- ScRhGa in Pnma: r2SCAN density 7.19 g/cm³, energy above competing phases 19 meV/atom, cohesive energy 5.03 eV/atom, states at Fermi level 0.53 per eV per atom